Calculated properties

Crystal, Symmetry, Case, Theory, Remark, Result
ordered CuIn0.5Al0.5O2, No. 10, -, BLYP, doubtful: it includes the strain energy of another functional's geometry, E_f -1.62 eV atom⁻¹
MnCu5Al, P4/mmm, -, PBEsol+DMFT, not the ground state, calculated band-gap energy 0.00 eV
CaSiF6, No. 148, +2% [0001] uniaxial strain, PBE0, -, calculated lowest direct band-gap energy E_dir 10.51 eV; median of the energy distribution of optical transitions 20.24 eV
Mn5FeCo6, No. 65, -, MACE-MPA-0 (machine-learned potential), -, bulk modulus 178 GPa